DFT results

## β-silicon nitride, vacancy on the N sublattice (V_N), charge 0, spin 1/2, on the N site with 3 Si at a mean 1.73 Å, about Cs symmetry, nucleus: Si with 3 N at 1.73 to 1.74 Å, with the most spin
HSE06 results
remark: the isotropic part lacks core polarization
isotropic hyperfine constant a(²⁹Si): -796 MHz
axial spin-dipolar term b of the ²⁹Si A-tensor (A∥ = a_iso + 2b): -49.5 MHz

## diamond-cubic Ge [Fd-3m], N on Ge's site, at the measured lattice, charge 0, spin 1/2, about C3v symmetry, nucleus: Ge with 4 Ge at 2.45 to 2.48 Å, 4.21 Å from the atom with the most spin, mean of 6 alike
HSE06 results
remark: probably depends on the cell's size; sensitive to the k-mesh; rough, as it's sensitive to the k-mesh; the isotropic part lacks core polarization
principal HFCC A(⁷³Ge), smallest in magnitude: -13.4 MHz
⁷³Ge principal hyperfine coupling constant of intermediate magnitude: -13.8 MHz
largest-magnitude principal value of the ⁷³Ge hyperfine tensor: -15.4 MHz

## w-aluminum nitride, Zn diffusing interstitially, path: the lowest for long-range travel within one plane, charge 0
PBEsol results
remark: a rival form or path lies close; not checked against measurements
minimum eigenvalue of ΔPij = Pij(saddle) − ⟨Pij(ground state)⟩, averaged over orientations, P being the elastic dipole tensor (positive for expansion): -0.8 eV
middle principal value of the elastic dipole difference between the transition state and the orientational average of the ground state, positive for expansion: 1.7 eV
max. principal value of the migration dipole tensor, transition state minus orientational average of the ground state (> 0 for expansion): 4.7 eV

## Y3AlC [No. 221], crystal structure from r2SCAN
LAK results
remark: its Fermi surface is small, so slight doping could change this greatly
mean Fermi velocity vF: 3.15 ×10⁵ m/s

## (CH3)3CNH2 adsorbed on Ir(111)
rev-vdW-DF2 results
remark: this method missed its lab check on binding energies
adsorption free energy in the harmonic approximation at 200 °C and 10 Pa: -0.22 eV
adsorption free energy in the harmonic approximation at 300 °C and 10 Pa: 0.05 eV
adsorption free energy in the harmonic approximation at 400 °C and 10 Pa: 0.32 eV

## hydroxylated monoclinic HfO2(-111), with 2.3 terminal OH and 2.3 bridging OH per nm², surface O atom (bonded to 2 H and Hf; 0.2 Å above the adsorbate-free surface's top heavy atom) beside intact adsorbed MoOCl4, coverage 0.76 per nm²
r2SCAN on r2SCAN+rVV10 geometries results
remark: partly dissociated, with a bond stretched by over 18%; a bond of the surface opens
ground-state q_Bader(O): -1.34 e
Bader atomic charge q(O) in the core-hole final state, hole charge counted: -0.89 e

## reaction TiCl* → Ti* + Cl* on Si-terminated TiSi(210) (axes b < c < a)
RPBE//rev-vdW-DF2 results
remark: the saddle has no imaginary mode on a rigid slab; the top lies below the separated reactants or products
reaction barrier measured from the adsorbed reactant: 0.94 eV

## C11b MoSi2(110) / about 10 Å of melt-quenched TaN / C11b MoSi2(110) junction, lowest-energy structure of 3 small-cell samples, stack written from bottom to top, close-packed directions parallel
r2SCAN results
remark: this method missed its lab check; a learned potential made the glass
unrelaxed work of separation at the weakest rigid cut: 3.93 J m⁻²
W_sep (relaxed) at the weakest rigid cut: 2.67 J m⁻²
rigid work of separation (between the lower MoSi2 and the TaN): 4.55 J/m²
rigid work of separation (between the TaN and the upper MoSi2): 3.93 J/m²